{"compound": "freestanding ZrO2 membrane with (001) faces and 2 cation layers, derived from the centrosymmetric Pbcn polymorph", "system": "bare slab, Miller indices for a 5.0 × 5.6 × 5.2 Å cell", "method": "r2SCAN+rVV10", "remark": "not checked against measurements; the Pbcn crystal isn't quite a minimum; the film left that phase as it relaxed, and what it became depends on the search", "interlayer separation Δz between cation planes 1 and 2 (plane 1 at the surface, two-face average) [Å]": 2.769}
{"compound": "isolated slab with 5 metal-atom layers built from bulk P21/c HfO2 in the (-111) orientation", "system": "1 O adsorbed as peroxide per 44 Å² cell on each surface", "method": "r2SCAN+rVV10", "remark": "not checked against measurements", "interlayer separation Δz between cation planes 1 and 2 (plane 1 at the surface, two-face average) [Å]": 3.158, "interlayer separation Δz between cation planes 2 and 3 (plane 1 at the surface, two-face average) [Å]": 3.137}
{"compound": "free-standing Hf0.5Zr0.5O2 slab (parent phase: tetragonal P42/nmc, orientation: (001), cation layers: 2)", "system": "indexed on a 3.6 × 3.6 × 5.2 Å cell, Hf and Zr in alternate planes, in-plane lattice relaxed, with areas as cut, bare, held to its symmetry", "method": "r2SCAN+rVV10", "remark": "not checked against measurements; keeps its phase only while its symmetry is held", "interlayer separation Δz between cation planes 1 and 2 (plane 1 at the surface, two-face average) [Å]": 2.401}